First-principles data

Lu2P3N7 [P-42_1m, No. 113], (201) slab by r2SCAN -> surface energy γ 1.93 J/m^2
indium gallium nitride (In3GaN4) [Pmn2_1, No. 31], (100) slab by r2SCAN -> surface energy γ 1.59 J/m^2
cubic perovskite KTaO3, (210) slab by r²SCAN+rVV10 -> surface energy γ 1.44 J/m^2
Y2NiRhBi2 intermetallic [P-4m2, No. 115], (100) slab, no spin by r2SCAN -> surface energy γ 1.12 J/m^2
hafnium titanium oxide (HfTi3O8) [C222, No. 21], (111) slab by r²SCAN+rVV10 -> surface energy γ 0.99 J/m^2
Lu2Ti3O7S2 [Cmc21], (100) surface by r2SCAN -> surface energy γ 0.35 J/m^2
yttrium nickel rhodium arsenide (Y3Ni2RhAs3) [Cmcm, No. 63], (112) slab, no spin by r2SCAN -> surface energy γ 1.41 J/m^2
alpha-SnS [Pnma, No. 62], (001) slab by r²SCAN+rVV10 -> surface energy γ 0.32 J/m^2
LiAl5Sb4Te2 [C2, No. 5], (001) slab by r²SCAN+rVV10 -> surface energy γ 0.62 J/m^2
Mo9O23F8 [Cm], (010) surface by r²SCAN+U+rVV10 -> surface energy γ 0.54 J/m^2
MgAl2GeP4 [Pmn21], (120) surface by r2SCAN -> surface energy γ 0.85 J/m^2
SiPoO4 [I4_1/amd, No. 141], (100) slab by r2SCAN -> surface energy γ 0.67 J/m^2